Simulation summary

compound & symmetry & system & method & calculated largest gap near EF [eV] & calculated E_LUMO − E_HOMO [eV] & largest single-site spin moment (m_max) [μB] \\
\hline
Ga3 N6 Sc2 Y1 & C2/m, No. 12 & neutral vacant Ga site (site 1 of 2), 36-atom cell & HSE06 & 1.855 & 0.000 & 0.409 \\